PtNi₂CuAl₂ intermetallic (space group P4mm, no. 99) / PET-OMat-S (machine-learned potential) / energy of formation: -0.4 eV per atom
W3MoGeSi7 (space group Pm) / vdW-DF-cx (remark: doubtful: it includes the strain energy of another functional's geometry) / energy of formation: -0.4 eV per atom